{"compound": "H2O adsorbed on Ru(0001) precovered with 0.6 cymene per nm²", "system": "1.59 nm² cell, cymene: p-cymene", "method": "rev-vdW-DF2", "remark": "this method missed its lab check on clean surfaces; the clean surface's cell may differ in width", "change in adsorption energy from the clean surface (positive if weaker) [eV]": 0.06}
{"compound": "the gas-phase protolysis MoBr4 + HN(CH3)2 → Mo(N(CH3)2)Br3 + HBr", "method": "ωB97M-V//ωB97X-D3(BJ)", "remark": "this method missed its lab check on activation energies", "activation enthalpy at 298 K (from separated reactants, triplet path) [kJ/mol]": 29.4}
{"compound": "P42/nmc-phase Hf0.5Zr0.5O2 whose cation sites are 6.25% Y and whose anion sites are 3.12% Cl", "system": "stress-free, one quasi-random Hf15Zr15Y2O62Cl2 cell", "method": "r²SCAN+rVV10", "remark": "the tetragonal cell is distorted, and is tetragonal only on average", "mean Bader charge of Y [e]": 2.25, "mean Bader charge of Hf [e]": 2.72, "mean Bader charge of Zr [e]": 2.68, "mean Bader charge of O [e]": -1.36, "mean Bader charge of Cl [e]": -0.70}
{"compound": "solid La(C12H22NO2)3 (C12H22NO2 has SMILES CCC(C=C([O-])C(C)(C)C)=NCCOC)", "system": "molecular crystal, space group P-1, 2 formula units per primitive cell, hypothetical packing copied from the Nd analogue", "method": "PBE0-D4//rev-vdW-DF2", "remark": "the same calculation in rev-vdW-DF2 missed its lab check on differences between like compounds", "static sublimation energy (no vibrations) [kJ/mol]": 150.2, "sublimation enthalpy at 298 K (estimated as the static energy minus 2RT) [kJ/mol]": 145.2, "D4 dispersion part of the static sublimation energy [kJ/mol]": 186.3}
{"compound": "the reaction NH2* + O* → NH* + OH* on Si-terminated ZrSi2(021) (axes c < a < b)", "method": "harmonic transition-state theory on RPBE//rev-vdW-DF2", "log10 of the forward rate constant in s⁻¹ (200 °C, per site at unit coverages)": 4.1, "log10 of the forward rate constant in s⁻¹ (300 °C, per site at unit coverages)": 5.6, "log10 of the forward rate constant in s⁻¹ (400 °C, per site at unit coverages)": 6.7, "log10 of the backward rate constant in s⁻¹ (300 °C, per site at unit coverages)": 10.0}
{"compound": "the second transition state in the aqueous cleavage of the Si-Ge bond of Si(GeH3)3-GeH3 (a cluster model of SiGe) by water (helped by H3PO4)", "system": "3 further explicit waters, etchant at 1 mol/L, direct path with no adduct; at this point: 2 H transfers", "method": "B3LYP-D4/C-PCM", "Si-Ge distance (bond to the leaving group) [Å]": 4.234, "magnitude of the imaginary frequency [cm-1]": 809}
{"compound": "ordered inverse spinel Zn2SnO4", "space_group": "No. 91", "system": "substitutional Y on the Sn site (YSn), with the pure elements as reservoirs", "method": "rev-vdW-DF2 with HSE06 band edges", "remark": "not checked against measurements", "formation energy with Fermi level in mid gap [eV]": -2.64, "most stable charge with Fermi level in mid gap [e]": -1}
{"compound": "alpha-quartz SiO2", "system": "Cu–Al complex (Cu_i–Al_Si), in its lowest form at each charge", "method": "r²SCAN", "remark": "not checked against measurements", "transition level above valence band (+1/0) [eV]": 1.85, "pressure coefficient of the transition level's height above the valence band (+1/0) [meV/GPa]": 35, "pressure coefficient of the transition level's depth below the conduction band (+1/0) [meV/GPa]": 58}
{"compound": "zinc-blende GaP", "system": "substitutional Os on the Ga site (OsGa), net spin 1 μB at charge 0 and 2 μB at charge -1", "method": "DD-r²SCAN", "remark": "the spin is unsure; such values missed their lab check", "emission width at 0 K (electron capture at charge 0) [eV]": 0.14, "emission width at 0 K (hole capture at charge -1) [eV]": 0.15}
{"compound": "W2N", "space_group": "No. 141", "system": "free-standing 0.46 nm diameter [100] nanowire, 6 atoms per repeat, as W4N2", "method": "r²SCAN", "remark": "magnetic here, unlike the bulk, perhaps spuriously; another spin state competes", "largest atomic magnetic moment [μB]": 0.05, "lowest atomic magnetic moment (negative if opposed to the largest) [μB]": 0.00, "net sum of the atomic magnetic moments (per 6-atom cell) [μB]": 0.12}
{"compound": "Lu2Ni2Al", "space_group": "No. 71", "method": "RPBE", "remark": "not checked against measurements", "ballistic conductance per area (across the (111) plane) [×10¹⁵ S/m²]": 0.603, "ballistic conductance per area (mean over all planes) [×10¹⁵ S/m²]": 0.559}
{"compound": "SiMe3Cl adsorbed on InP(100)-(2×2), ending in P dimers with one H each", "system": "coverage 0.72 per nm², intact", "method": "rev-vdW-DF2//r²SCAN+rVV10", "remark": "not checked against measurements", "adsorption energy (negative if bound) [eV]": -0.50}
{"compound": "β-Ga2O3", "system": "Li–F complex (LiGa–FO), charge +2, spin 3/2, on the Ga site with 4 O at a mean 1.84 Å and the O site with 4 Ga at a mean 2.01 Å, about Cs symmetry, nucleus: Ga with 6 O at 1.93 to 2.06 Å, 2.02 Å from the atom with the most spin, mean of 2 alike", "method": "HSE06", "remark": "the ground state is unsure; the isotropic part lacks core polarization", "isotropic ⁶⁹Ga hyperfine coupling a [MHz]": -21.0, "axial ⁶⁹Ga hyperfine coupling b (A∥ = a + 2b) [MHz]": -0.22}
{"compound": "the 180° domain wall on (11-20) in wurtzite Al0.833Mg0.083Hf0.083N", "system": "the armchair inversion boundary, one random arrangement of 240 sites", "method": "PBEsol on r²SCAN+rVV10 geometries", "remark": "not checked against measurements", "wall energy [mJ/m²]": 258, "mean barrier for the wall to move one step, held flat [mJ/m²]": 213}
{"compound": "TS for B penetration into the Si/Ti-terminated Ti5Si3(0001) surface", "system": "2.1 B atoms/nm², between its most stable site on the surface and that up to 2.15 Å deep", "method": "rev-vdW-DF2", "height of B above the clean surface's top atoms [Å]": 0.30, "distance from B to the nearest Si [Å]": 2.00, "distance from B to the nearest Ti [Å]": 2.04, "Bader charge of B [e]": -1.41}
{"compound": "hydroxyl-covered hexagonal La2O3(0001) bearing 10.0 OH groups per square nanometer", "system": "C atom (bonded to O and 2 C, and to O of the surface) of intact adsorbed acetylacetone (enol), coverage 0.83 per nm²", "method": "HSE06 ΔSCF on r²SCAN+rVV10 geometries", "remark": "not checked against measurements; one of several forms of this termination; the surface is metastable, as it has a lower form; at best metastable, as a reacted form is lower; a bond of the surface opens; a little less sure, as it converged slowly", "core-level C 1s binding-energy shift (relative to C bonded to O and 2 C in gaseous Hacac, 1.25, 1.43 and 1.50 Å from its heavy neighbours) [eV]": -1.70}
{"compound": "an O vacancy with added S near the interface of Al2O3 on GaN(0001)", "system": "0.8 Å into the amorphous Al2O3 from interface 1, the Ga face, (0001), of GaN against Al2O3", "method": "HSE06", "remark": "one site in one model; not checked against measurements", "binding energy (positive if bound) relative to a free S atom (charge +1 before and after) [eV]": 2.76, "binding energy (positive if bound) relative to a free S atom (charge 0 before and after) [eV]": 4.49, "binding energy (positive if bound) relative to a free S atom (Fermi level at the CBM of GaN) [eV]": 4.49}
{"compound": "gaseous SnMe2F", "system": "name: fluorodimethyltin", "method": "binary-encounter-Bethe (BEB) theory on Hartree-Fock orbitals with an ωB97M-V threshold", "remark": "this method missed its lab check", "peak total electron-impact ionization cross section [Å²]": 10.2}
{"compound": "amorphous indium gallium zinc oxide with an atomic ratio of In:Ga:Zn = 3:2:1", "system": "24 Ga atoms, defect-free, quenched sample 5", "method": "r²SCAN with semicore states", "remark": "such values missed their lab check; a learned potential made the glass", "mean size of the quadrupole coupling C_Q of ⁷¹Ga (over all) [MHz]": 15.7, "mean size of the quadrupole coupling C_Q of ⁷¹Ga (over the 17 bonded to 4 O) [MHz]": 14.3, "mean size of the quadrupole coupling C_Q of ⁷¹Ga (over the 5 bonded to 5 O) [MHz]": 20.5}
{"compound": "w-ZnO with 4.17% Sn and 4.17% compensating vacancies on the cation sublattice", "system": "stress-free, one quasi-random Zn44Sn2O48 cell", "method": "r²SCAN+rVV10", "mean Bader charge of O [e]": -1.28}
{"compound": "Si-Si bond cleavage in Si(OH)3-SiH(SiH3)2 (a cluster model of silicon) by HF2⁻ in aqueous solution", "system": "3 further explicit waters, etchant at 1 mol/L, associative path", "method": "LC-ωPBE-D3(BJ)/SMD//B3LYP-D4", "remark": "this method missed its lab check", "Gibbs energy barrier at 25 °C (largest rise from the reactants or any minimum reached first) [kJ/mol]": 68.1, "log10 of the Eyring rate per bond in s⁻¹ (25 °C, 1 mol/L of etchant)": 0.9}
{"compound": "the gas-phase ligand exchange Ni(CH2CHCH2)2 + SiCl(CH3)3 → Ni(CH2CHCH2)Cl + Si(CH2CHCH2)(CH3)3", "method": "PW6B95-D3(BJ)//ωB97X-D3(BJ)", "remark": "not checked against measurements", "activation enthalpy at 298 K (from separated reactants, singlet path) [kJ/mol]": 109.9}
{"compound": "one N2 molecule on free-standing pristine graphene", "method": "r²SCAN+rVV10", "remark": "r2SCAN+rVV10 missed its lab check on the few such cases measured; bonds of the sheet break open; the gas bonds to the opening on its way, and may stay there", "energy relative to the free gas (at the transition state for passing through) [eV]": 7.74, "barrier to pass through the sheet from its physisorption well [eV]": 7.87}
{"compound": "gaseous CrOBr2", "system": "name: dibromooxochromium", "method": "binary-encounter-Bethe (BEB) theory on G0W0 levels//ωB97X-D3(BJ)", "remark": "not checked against measurements", "electron-impact ionization rate coefficient (Maxwellian electrons, kT = 2 eV) [m³/s]": 3.1e-16, "electron-impact ionization rate coefficient (Maxwellian electrons, kT = 3 eV) [m³/s]": 2.8e-15, "electron-impact ionization rate coefficient (Maxwellian electrons, kT = 5 eV) [m³/s]": 1.9e-14, "electron-impact ionization rate coefficient (Maxwellian electrons, kT = 10 eV) [m³/s]": 9.4e-14}
{"compound": "amorphous indium-gallium oxide (3:1 In:Ga)", "system": "In atom (bonded to 6 O; to 5 O without the defect; 3.70 Å from the defect) at an O vacancy (charge +2; the missing O was bonded to 4 In; nearest metals In at 2.2 Å, In at 2.4 Å, In at 2.7 Å, In at 2.7 Å and In at 3.3 Å)", "method": "LAK on r²SCAN geometries", "remark": "such values missed their lab check, which had only other elements; a learned potential made the glass; includes a lasting rearrangement of the glass", "quadrupole coupling C_Q of ¹¹⁵In [MHz]": 179}
{"compound": "solid C6H12BNO3 (SMILES C1C[N+]23CCO[B-]2(O1)OCC3)", "system": "molecular crystal, space group Pca21, 4 formula units per primitive cell", "method": "rev-vdW-DF2", "remark": "this method missed its lab check on differences between like compounds; probably too high, as the crystal has no thermal expansion or disorder", "sublimation entropy at 298 K and 1 bar [J/(mol K)]": 197}
{"compound": "thermal ALD of W on W(110) from WBr5, then AlH3(N(CH3)3)", "system": "doses: 10 Pa for 2 s then 100 Pa for 10 s, with 5 s purges", "method": "a mean-field microkinetic model on rev-vdW-DF2 (worse than guessing on published processes)", "remark": "this model missed its lab check; whether it grows is reversed if a metal atom can join or leave the film with one halogen; saturation is unsure, as dense layers rebuild the surface; by-products leave only because the model's crowding weakens their binding; the cycles deposit an excess of the co-reactant's metal, off the film's composition, with solid WC favoured; the co-reactant alone keeps depositing its own metal", "net W growth per cycle (200 °C) [atoms/nm²]": 20}
{"compound": "C vacancy near the interface of SiO2 on the polar faces of 4H-SiC (model 3)", "system": "3.2 Å into the 4H-SiC from interface 2, the C face, (000-1), of 4H-SiC against SiO2, at a site bonded to 4 Si", "method": "HISS", "remark": "one site in one model; a metastable level in HSE06; includes a wider rearrangement of the stack; the carrier is trapped on other atoms nearby; involves a charge that breaks a bond of the interface's own; the same calculation in HSE06 missed its lab check", "transition level above valence band of 4H-SiC (0/-1) [eV]": 3.43}
{"compound": "F-doped amorphous Ga-Zn-O (one F_O, Ga:Zn = 2:1)", "system": "at an O site originally bonded to Ga at 1.83 Å, Ga at 1.94 Å, Zn at 2.09 Å", "method": "HSE06 (relaxed in HSE06)", "remark": "a learned potential made the glass; not checked against measurements; one site in one model", "Fermi level, counted upwards from the conduction band minimum, at which the ion takes two electrons and parts into a neutral O vacancy and a distant ion (charge +1) [eV]": 0.09}
{"compound": "(111) surface of aluminum, initially bare, with 10.9 chlorine atoms added per square nanometer", "system": "recoil ejection of Cl from the surface, kick along the outward normal to the Cl atom, which has 1 Cl-Al bond to the surface and is outermost, 0.83 nm² cell at 0 K, one trajectory after a recoil of 6.867 eV", "method": "r²SCAN molecular dynamics", "force pulling the Cl back (at 8.89 fs) [eV/Å]": 3.01, "force pulling the Cl back (at 19.15 fs) [eV/Å]": 2.74, "force pulling the Cl back (at 29.11 fs) [eV/Å]": 2.23, "force pulling the Cl back (at 43.26 fs) [eV/Å]": 1.39, "force pulling the Cl back (at 60.02 fs) [eV/Å]": 0.79, "force pulling the Cl back (at 79.07 fs) [eV/Å]": 0.42}
{"compound": "O-covered Ir(111) (0.25 ML, fcc sites, 2×2)", "system": "surface O atom (bonded to 2 Ir, and to C of the adsorbate; 0.4 Å above the adsorbate-free surface's top heavy atom) beside intact adsorbed CpH, coverage 0.98 per nm²", "method": "r²SCAN on r²SCAN+rVV10 geometries", "remark": "a bond of the surface opens", "Bader charge of O (ground state) [e]": -0.99, "Bader charge of O (with the core hole, counting its charge) [e]": -0.69}
{"compound": "4H-SiC", "system": "substitutional Au on the Si site (AuSi), 4H polytype, charge 0, spin 3/2, on the hexagonal site of Si, about C3v symmetry, nucleus: C with 4 Si at 1.87 to 1.89 Å, 4.77 Å from the atom with the most spin, mean of 6 alike", "method": "PBEsol on HSE06 geometries", "isotropic ¹³C hyperfine coupling a [MHz]": 4.36, "axial ¹³C hyperfine coupling b (A∥ = a + 2b) [MHz]": 1.65, "net spin on the atom (in its Voronoi cell) [electrons]": 0.045}